Computed values

1. Ca2In2Bi3 [C2/m, no. 12]: r²SCAN+rVV10 3d-projected local density of states at the Fermi level per eV per calcium atom 0.053, 5s-projected local density of states at the Fermi level per eV per indium atom 0.21, 5p-projected local density of states at the Fermi level per eV per indium atom 0.16, 6s-projected local density of states at the Fermi level per eV per bismuth atom 0.019, 6p-projected local density of states at the Fermi level per eV per bismuth atom 0.19